Crystal  Symmetry  Functional  Shear modulus μ [GPa]  Elastic modulus (E) [GPa]  Poisson's ratio σ  Calculated density [g/cm3]  Modulus of hydrostatic compression [GPa]  Universal elastic anisotropy index  observed
CoAsS  Pmn21  r²SCAN  110  262  0.19  6.25  141  0.29  CoAsS (cobaltite, Pca21): density = 6.3 g/cm³ (given as specific gravity)